{"compound": "Cd7S5Se2", "space_group": "I-4m2", "method": "PBEsol", "unit-cell parameter a [angstrom]": 4.179, "c [angstrom]": 41.28, "theoretical density [g/cc]": 5.091, "average nearest-neighbour interatomic distance [angstrom]": 2.545, "shortest S–X distance (X in the first shell) [angstrom]": 2.531, "longest S–neighbour distance in the first coordination sphere [angstrom]": 2.535}